Formula & Space group & Method & Remark & Energy of mixing ΔE$_{mix}$ (reference states: PbSn$_3$Se$_4$ and PbSn$_3$S$_4$, both in space group Cmmm) [meV per atom] \\
\hline
orthorhombic PbSn$_3$SeS$_3$ & No. 38 & r²SCAN & doubtful: the cell and its end members may not have kept one structure & -2.514 \\
orthorhombic PbSn$_3$Se$_2$S$_2$ & No. 65 & HSE & doubtful: it includes the strain energy of another functional's geometry & 15.49 \\
orthorhombic PbSn$_3$Se$_3$S & No. 38 & GGA-PBEsol & doubtful: the cell and its end members may not have kept one structure & 3.397 \\